## LaRh(010)/NbRu(101) junction
r2SCAN+rVV10 results
work of separation W_sep: 2.58 J m-2
d_min (film–substrate): 2.58 Å
contact potential difference (CPD): -1.58 eV

## SrCaSi(100)/cubic ZrO2(110) heterointerface, fit 2
r2SCAN+rVV10 with HSE06 band edges results
valence band offset of the film with respect to the substrate: 3.85 eV
conduction band offset of the film with respect to the substrate: -0.304 eV

## Fm-3m RbCl(110) on Pm-3m SrTiO3(110)
r2SCAN+rVV10 results
work of separation W_sep: 0.631 J m-2
d_min (film–substrate): 2.68 Å
interface dipole potential: -0.875 eV

## ErAs(100)/Ca4Bi2O(001) stack
r2SCAN+rVV10 with HSE06 band edges results
remark: this method failed a lab check: a barrier's change between two metals on one substrate; 4f levels left out
Schottky barrier height for electrons: 1.07 eV
Schottky barrier height for holes: -0.145 eV

## K2S(110)/ScNiBi(110) junction
r2SCAN+rVV10 results
work of separation W_sep: 0.884 J m-2
d_min (film–substrate): 2.33 Å
interface dipole potential: -2.59 eV

## OsP2(101)/GaAs(110) heterointerface, fit 2
r2SCAN+rVV10 with HSE06 band edges results
valence band offset of the film with respect to the substrate: -0.0506 eV
conduction band offset of the film with respect to the substrate: 0.0204 eV

## Fm-3m NiO(100) on C2/m Ga2O3(100)
r2SCAN+rVV10 results
work of separation W_sep: 2.29 J m-2
d_min (film–substrate): 2.00 Å
interface dipole potential: -0.391 eV

## Cu3Al(001)/NaYS2(0001) stack
r2SCAN+rVV10 with HSE06 band edges results
remark: this method failed a lab check: a barrier's change between two metals on one substrate
Schottky barrier height for electrons: 2.62 eV
Schottky barrier height for holes: 0.558 eV

## NdSF(001)/RbLaSe2(10-11) heterointerface
r2SCAN+rVV10 with HSE06 band edges results
remark: 4f levels left out
valence band offset of the film with respect to the substrate: -0.761 eV
conduction band offset of the film with respect to the substrate: -1.58 eV

## I41/amd Sn(110) on I-42d CuGaS2(110)
r2SCAN+rVV10 results
d_min (film–substrate): 2.60 Å
interface dipole potential: -0.508 eV

## Cu(100)/Sr3P4(110) stack
r2SCAN+rVV10 with HSE06 band edges results
remark: this method failed a lab check: a barrier's change between two metals on one substrate
Schottky barrier height for electrons: 0.640 eV
Schottky barrier height for holes: 0.860 eV

## Pd(111)/MoSe2(0001) junction
r2SCAN+rVV10 results
remark: this method failed a lab check: work of separation
work of separation W_sep: 1.41 J m-2